compound, case, method, average length of the Cu–N bonds [Å], minimum intermolecular F–C distance [Å], minimum intermolecular Br–F distance [Å], shortest intermolecular fluorine–fluorine contact distance [Å], minimum intermolecular Br–Cu distance [Å]
solid Cu3(C5BrF6N2)3 (C5BrF6N2 has SMILES FC(F)(F)c1n[n-]c(C(F)(F)F)c1Br), "molecular crystal, P21/c, Z = 8 (primitive cell), ordered model of the disordered structure", rev-vdW-DF2, 1.858, 2.90, 3.05, 2.74, 3.34